Calculated properties

## La13Nd6O28 (P-3m1, No. 164)
r²SCAN results
K0: 123 GPa

## YNiIn2 (I4mm)
GGA-PBEsol results
K0: 92 GPa

## Rb7Bi6ScHf2O18 (P-31m)
r²SCAN results
total magnetic moment per atom: 0.00 μB/atom

## Rb2CaHgF6 (P-3m1, No. 164)
r²SCAN results
total magnetic moment per atom: 0.00 μB/atom

## AcTaO4 (Pnma, No. 62)
HSE06 results
theoretical bandgap energy: 4.96 eV

## AlTi4Ge2AsO16 (Pmma, No. 51)
r²SCAN results
enthalpy of formation: -2.62 eV atom⁻¹

## Sc3As (Pnma, No. 62)
r²SCAN results
enthalpy of formation: -0.82 eV atom⁻¹

## Ti3Mo2B4C4 (R-3m, No. 166)
GGA-PBEsol results
V/N: 9.1 Å³/atom

## AlZrTaO6 (P321)
r²SCAN results
K0: 227 GPa

## InTi4N5(0001) surface (R-3m, No. 166)
r²SCAN results
vacuum work function: 3.98 eV

## Nd4Sm2O9 (C2/m, No. 12)
r²SCAN results
remark: 4f moments left out
total magnetic moment per atom: 0.00 μB/atom

## Cs3La8Ge7Se9 (Cm, No. 8)
r²SCAN results
enthalpy of formation: -1.50 eV atom⁻¹

## RaBa23Bi15O60(NO4) (R3m)
GGA-PBEsol results
V/N: 17.9 Å³/atom

## KNaLa2V2O8 (P4/nmm, No. 129)
r²SCAN results
total magnetic moment per atom: 0.00 μB/atom

## radium carbonate(001) surface (P2_1/m, No. 11)
r2SCAN+rVV10 results
ionization potential (IP): 5.24 eV

## BaIn2O4 (P2_1/c, No. 14)
HSE06 results
total magnetic moment per atom: 0.00 μB/atom

## Sr4Cu3ReO12 (I4/mmm, No. 139)
r2SCAN+U results
calculated density: 6.47 g/cm3
total density of states (TDOS) at EF: 0.243 per eV per atom

## La9Gd3OCl34 (Pm, No. 6)
an estimate of Ce³⁺'s light (r2SCAN+U ΔSCF and a learned potential's force constants) results
Ce(III) luminescence Stokes shift (est.): 0.10 eV
predicted full width at half maximum of each of the two Ce³⁺ emission sub-bands at room temperature: 124 meV

## BaCuSi (P213)
GGA-PBEsol results
total magnetic moment per atom: 0.00 μB/atom

## Ga5Al3GeO14 (P1), (01-2) surface
r²SCAN results
surface energy γ: 1.42 J/m2

## Ga3AlN4 (Cmc2_1, No. 36)
r2SCAN+rVV10 results
calculated density: 5.48 g/cm3
formation energy with respect to competing phases: 3 meV per atom
cohesive energy (E_coh): 4.95 eV atom⁻¹

## Zr3CuS (Cmcm, No. 63)
r²SCAN results
K0: 128 GPa

## Rh5AgSn2(102) surface (I4_1/amd, No. 141), slab: large
r²SCAN results
H2O adsorption energy (r2SCAN): -0.44 eV
NH3 adsorption energy (r2SCAN): -0.97 eV
ΔEad(H2O) − ΔEad(NH3) from DFT with r²SCAN: 0.52 eV

## Nb2PtTe4 (C2/m, No. 12)
r²SCAN results
enthalpy of formation: -0.43 eV atom⁻¹

## Ti12GeW2O32 (Fmmm, No. 69)
G₀W₀@r2SCAN results
theoretical G₀W₀ quasiparticle band gap: 3.52 eV

## RbBa4Nb13O22 (I4mm, No. 107)
r²SCAN results
total magnetic moment per atom: 0.00 μB/atom

## KTh2Ga2Ge2N2 (R-3m, No. 166)
r2SCAN+rVV10 results
enthalpy of formation: -0.98 eV atom⁻¹

## MgSbF5 (P2_1/c, No. 14)
r²SCAN results
K0: 48 GPa

## LiMgTaO4 (P4122)
r²SCAN results
K0: 120 GPa

## PrWN3(12-32) surface (R3c, No. 161)
r²SCAN results
surface energy γ: 1.56 J/m2

## TlHo3(AsO4)4 (Pmmn, No. 59)
G₀W₀@r2SCAN results
remark: 4f levels left out
theoretical G₀W₀ quasiparticle band gap: 4.92 eV

## Ca15Sc(BO3)(SeO3)15 (P1, No. 1)
r2SCANh results
theoretical bandgap energy: 5.37 eV